β-Al0.5Ga1.5O3/β-AlGaO3 grown on β-AlGaO3(001) was studied in a dielectric-dependent hybrid with spin–orbit coupling, where its electron barrier from β-Al0.5Ga1.5O3 into β-AlGaO3 equals 0.532 eV, its calculated band gap E_g of β-Al0.5Ga1.5O3 equals 5.66 eV and its calculated band gap E_g of β-AlGaO3 equals 6.35 eV.

InAs/Al0.625Ga0.375As0.25Sb0.75 grown on InP(001) was studied in HSE06 with spin–orbit coupling, where its electron barrier from InAs into Al0.625Ga0.375As0.25Sb0.75 equals 1.15 eV, its hole barrier from InAs into Al0.625Ga0.375As0.25Sb0.75 equals -0.266 eV, its calculated band gap E_g of InAs equals 0.319 eV and its calculated band gap E_g of Al0.625Ga0.375As0.25Sb0.75 equals 1.20 eV.

Zn0.4375Cd0.5625Se/Cd0.375Mg0.625S0.4375Se0.5625 on InP(001) was studied in HSE06 with spin–orbit coupling, where its electron barrier from Zn0.4375Cd0.5625Se into Cd0.375Mg0.625S0.4375Se0.5625 equals 0.499 eV, its hole barrier from Zn0.4375Cd0.5625Se into Cd0.375Mg0.625S0.4375Se0.5625 equals 0.660 eV, its calculated band gap E_g of Zn0.4375Cd0.5625Se equals 1.68 eV and its calculated band gap E_g of Cd0.375Mg0.625S0.4375Se0.5625 equals 2.84 eV.

In0.5625Al0.4375As/GaAs0.0625Sb0.9375 grown on InP(001) was studied in HSE06 with spin–orbit coupling, where its electron barrier from In0.5625Al0.4375As into GaAs0.0625Sb0.9375 equals 0.435 eV, its hole barrier from In0.5625Al0.4375As into GaAs0.0625Sb0.9375 equals -1.04 eV, its calculated band gap E_g of In0.5625Al0.4375As equals 1.29 eV and its calculated band gap E_g of GaAs0.0625Sb0.9375 equals 0.688 eV.